Calculations on one Co atom on free-standing single-layer 1T-PtSe₂ with one Pt atom removed with rev-vdW-DF2 on r2SCAN+rVV10 geometries (remark: the same calculation in r2SCAN+rVV10 missed its lab check; may not be converged) yield an energy at the top of the pass-through barrier, relative to the atom far from the sheet of -2.17 eV and a relative energy of the pass-through transition state (zero: adatom on pristine sheet) of 0.14 eV.

With r2SCAN+rVV10, we obtain for the perovskite polymorph of SrGeO₃ (stress-free, space group Pm-3m, pseudocubic axes a ≤ b ≤ c) (remark: not checked against measurements; its symmetry isn't settled) an average inter-octahedral bond angle at the shared anions of 180.0 deg.

Calculations on the solution-phase equilibrium C₂H₂N₃⁻ + [Sn(H₂O)₅]²⁺ ⇌ [Sn(C₂H₃N₃)(OH)(H₂O)₂]⁺ + 2 H₂O (solvent: water) (ligand, in any protonation state: 1,2,4-triazole) with ωB97M-V/C-PCM//B3LYP-D4 with no outer waters (remark: the same calculation in ωB97M-V/SMD missed its lab check) yield a log K for binding at 25 °C of 21.0.

Calculations on the reaction MoCl5 → MoCl3* + Cl* + Cl* (in which further bonds part too) on bare C54-TiSi2(001) (1.57 nm² cell) with rev-vdW-DF2//r2SCAN+rVV10 (remark: r2SCAN+rVV10 missed its lab check on barriers; other bonds change too; the slab has a lower form) yield a reaction barrier from the adsorbed state of 0.21 eV and a TS energy relative to separated reactants of -6.80 eV.